Calculated properties

CaAlGeN3(010) in Cc, monoclinic / G0W0@r²SCAN, with the vacuum from r²SCAN / ionisation energy by G0W0 at the most stable face: 6.31 eV / electron affinity by G0W0 at the most stable face: 1.27 eV
Ca2SnO4 in Pbam, (111) surface / G0W0@r²SCAN, with the vacuum from r²SCAN / ionisation energy by G0W0 at the most stable face: 6.88 eV / electron affinity by G0W0 at the most stable face: 1.70 eV
magnesium carbonate(10-11) in R32, rhombohedral / band alignment in G0W0 (on r²SCAN's bands) (remark: from the mean of two faces 0.4 eV apart) / ionisation energy by G0W0 at the most stable face: 9.69 eV / electron affinity by G0W0 at the most stable face: 0.59 eV
α-bismuth tetratitanate(100) / band alignment in G0W0 (on r²SCAN's bands) / ionisation energy by G0W0 at the most stable face: 7.15 eV / electron affinity by G0W0: 3.33 eV
LaAsO3(110) in P21/m, monoclinic / band alignment in G0W0 (on r²SCAN's bands) / ionisation energy by G0W0 at the most stable face: 6.75 eV / electron affinity by G0W0 at the most stable face: 2.02 eV
calcium cyanamide(01-12) in R-3m, rhombohedral / band alignment in G0W0 (on r²SCAN's bands) / ionisation energy by G0W0 at the most stable face: 6.39 eV / electron affinity by G0W0 at the most stable face: 0.42 eV
Ca2(CN2)F2(0001) in P-3m1, trigonal / band alignment in G0W0 (on r²SCAN's bands) / ionisation energy by G0W0 at the most stable face: 7.42 eV / electron affinity by G0W0 at the most stable face: 0.62 eV
TiSi7C8(110) in F-43m, cubic / band alignment in G0W0 (on r²SCAN's bands) (remark: from the mean of two faces 0.9 eV apart) / ionisation energy by G0W0 at the most stable face: 6.66 eV / electron affinity by G0W0: 3.91 eV
Ba2BeSiO2N2(100) in C2/m, monoclinic / band alignment in G0W0 (on r²SCAN's bands) / ionisation energy by G0W0 at the most stable face: 2.51 eV / electron affinity by G0W0: -2.15 eV
MgBeS2 in I-42d, (110) surface / band alignment in G0W0 (on r²SCAN's bands) / ionisation energy by G0W0 at the most stable face: 7.79 eV / electron affinity by G0W0: 2.69 eV
Ba3AlO3NH2 in Cmce, (111) surface / band alignment in G0W0 (on r²SCAN's bands) (remark: about 1.0 eV less on a face of like energy) / ionisation energy by G0W0 at the most stable face: 5.45 eV / electron affinity by G0W0: 0.27 eV
La2AlO3N(110) in I4mm, tetragonal / G0W0@r²SCAN, with the vacuum from r²SCAN / ionisation energy by G0W0 at the most stable face: 5.46 eV / electron affinity by G0W0: 3.00 eV
SrZn3O4 in Cmc21, (150) surface / band alignment in G0W0 (on r²SCAN's bands) / ionisation energy by G0W0 at the most stable face: 6.27 eV / electron affinity by G0W0: 2.79 eV
potassium sodium barium oxide K2Na4Ba3O6 in P-3m1, trigonal, (0001) surface plane / band alignment in G0W0 (on r²SCAN's bands) / ionisation energy by G0W0 at the most stable face: 2.63 eV / electron affinity by G0W0: -1.80 eV
ordered Hg0.25Zn0.75S(010) in Pmn21, orthorhombic / band alignment in G0W0 (on r²SCAN's bands) / ionisation energy by G0W0 at the most stable face: 7.08 eV / electron affinity by G0W0: 4.38 eV
ordered Ba0.25Sr0.75O2(100) in Cmmm, orthorhombic / band alignment in G0W0 (on r²SCAN's bands) (remark: from the mean of two faces 0.4 eV apart; the crystal distorts in a learned potential) / ionisation energy by G0W0 at the most stable face: 6.63 eV / electron affinity by G0W0 at the most stable face: 1.12 eV
NaBa6Nb(BO3)6(3-2-12) in R-3, rhombohedral / band alignment in G0W0 (on r²SCAN's bands) (remark: about 1.8 eV less on a face of like energy) / ionisation energy by G0W0 at the most stable face: 7.42 eV / electron affinity by G0W0 at the most stable face: 1.98 eV
YSc(BO3)2 in R-3, (10-14) surface / G0W0@r²SCAN, with the vacuum from r²SCAN (remark: about 0.9 eV more on a face of like energy) / ionisation energy by G0W0 at the most stable face: 8.73 eV / electron affinity by G0W0 at the most stable face: 0.70 eV
Ge10Se17F6(001) in C2, monoclinic / band alignment in G0W0 (on r²SCAN's bands) / ionisation energy by G0W0 at the most stable face: 8.40 eV / electron affinity by G0W0: 5.68 eV
cesium magnesium scandium sulfide CsMgScS3 in Cmcm, orthorhombic, (010) surface plane / band alignment in G0W0 (on r²SCAN's bands) / ionisation energy by G0W0 at the most stable face: 4.49 eV / electron affinity by G0W0: 0.36 eV
Ba6Ga2TeO12(001) in C2/m, monoclinic / band alignment in G0W0 (on r²SCAN's bands) / ionisation energy by G0W0 at the most stable face: 4.67 eV / electron affinity by G0W0: 0.04 eV
barium bismuth oxide Ba2Bi2O5 in P21/c, monoclinic, (100) surface plane / band alignment in G0W0 (on r²SCAN's bands) / ionisation energy by G0W0 at the most stable face: 5.79 eV / electron affinity by G0W0: 2.58 eV
Ge11Se20F4(001) in P-4, tetragonal / band alignment in G0W0 (on r²SCAN's bands) / ionisation energy by G0W0 at the most stable face: 8.26 eV / electron affinity by G0W0: 5.33 eV
ordered Cs2Ba0.5Sr0.5ThO4(001) in C2/m, monoclinic / G0W0@r²SCAN, with the vacuum from r²SCAN / ionisation energy by G0W0 at the most stable face: 2.92 eV / electron affinity by G0W0: -1.32 eV
BaAlON(010) in Cmce, orthorhombic / band alignment in G0W0 (on r²SCAN's bands) / ionisation energy by G0W0 at the most stable face: 2.54 eV / electron affinity by G0W0: -1.06 eV
Ba2(PO4)I in P21/c, (100) surface / band alignment in G0W0 (on r²SCAN's bands) / ionisation energy by G0W0 at the most stable face: 9.11 eV / electron affinity by G0W0 at the most stable face: 2.25 eV
CsTa(PO4)2(0001) in P-3, trigonal / band alignment in G0W0 (on r²SCAN's bands) / ionisation energy by G0W0 at the most stable face: 7.76 eV / electron affinity by G0W0 at the most stable face: 1.01 eV
lithium calcium silicate(001) in I-42m, tetragonal / band alignment in G0W0 (on r²SCAN's bands) / ionisation energy by G0W0 at the most stable face: 6.99 eV / electron affinity by G0W0 at the most stable face: -1.70 eV
ordered Cs1.5K1.5Ba2TaO6(001) in C2/m, monoclinic / band alignment in G0W0 (on r²SCAN's bands) / ionisation energy by G0W0 at the most stable face: 2.93 eV / electron affinity by G0W0: -1.67 eV
Ba3Ge2H2O6 in R-3m, (01-15) surface / band alignment in G0W0 (on r²SCAN's bands) (remark: the crystal distorts in a learned potential) / ionisation energy by G0W0 at the most stable face: 7.07 eV / electron affinity by G0W0 at the most stable face: 0.47 eV